We ran r2SCAN on the (010) surface of Sc6Se2S3 in C2/m (16.4 Å film) and found that its mean nearest-neighbour (NN) spacing is 2.572 Å, its height difference between the highest and lowest nuclei in the film is 15.09 Å and its minimum atomic pair distance r_min is 2.505 Å. When the (11-20) surface of LaAuAs in P3m1 (8.8 Å film) is calculated with PBEsol, the mean nearest-neighbour (NN) spacing is 2.754 Å, the height difference between the highest and lowest nuclei in the film is 7.153 Å and the minimum atomic pair distance r_min is 2.466 Å. When Al₅NiRh₂Ru₂(110) in P4mm (6.3 Å film) is calculated with r2SCAN, the mean nearest-neighbour (NN) spacing is 2.514 Å, the height difference between the highest and lowest nuclei in the film is 4.242 Å and the minimum atomic pair distance r_min is 2.391 Å. When Cu₃Mg₃Ca(0001) in P6₃/m (6.3 Å film) is calculated with r2SCAN, the mean nearest-neighbour (NN) spacing is 2.698 Å, the height difference between the highest and lowest nuclei in the film is 4.234 Å and the minimum atomic pair distance r_min is 2.632 Å. We ran r2SCAN on the (11-20) surface of Ti2NbMoC4 in R-3m (4.6 Å film) and found that its mean nearest-neighbour (NN) spacing is 2.110 Å, its height difference between the highest and lowest nuclei in the film is 3.115 Å and its minimum atomic pair distance r_min is 2.041 Å. When VTaSi(001) in Pnma (3.9 Å film) is calculated with r2SCAN, the mean nearest-neighbour (NN) spacing is 2.515 Å, the height difference between the highest and lowest nuclei in the film is 2.496 Å and the minimum atomic pair distance r_min is 2.472 Å. We ran r2SCAN on Pt₄Rh₄Mo(100) in I4/mmm (8.2 Å film) and found that its mean nearest-neighbour (NN) spacing is 2.649 Å, its height difference between the highest and lowest nuclei in the film is 6.747 Å and its minimum atomic pair distance r_min is 2.603 Å. When the (100) surface of ZrIr2In in I4/mmm (6.4 Å film) is calculated with r2SCAN, the mean nearest-neighbour (NN) spacing is 2.729 Å, the height difference between the highest and lowest nuclei in the film is 5.167 Å and the minimum atomic pair distance r_min is 2.639 Å. When InAg₈(100) in I4/mmm (13.0 Å film) is calculated with r2SCAN, the mean nearest-neighbour (NN) spacing is 2.858 Å, the height difference between the highest and lowest nuclei in the film is 11.46 Å and the minimum atomic pair distance r_min is 2.807 Å. When the (111) surface of UN2 in Fm-3m (15.1 Å film) is calculated with HSE06, the mean nearest-neighbour (NN) spacing is 2.254 Å, the height difference between the highest and lowest nuclei in the film is 13.51 Å and the minimum atomic pair distance r_min is 2.250 Å. When Ga₂CuPdCa(100) in I-4m2 (4.2 Å film) is calculated with r2SCAN, the mean nearest-neighbour (NN) spacing is 2.559 Å, the height difference between the highest and lowest nuclei in the film is 3.095 Å and the minimum atomic pair distance r_min is 2.476 Å. When a nanosheet of TeSe₂ in C2/m (3 layers) is calculated with r²SCAN+D3(BJ), the mean nearest-neighbour (NN) spacing is 2.530 Å, the vertical height h between the lowest and highest atoms is 10.12 Å and the average layer-to-layer distance is 4.166 Å.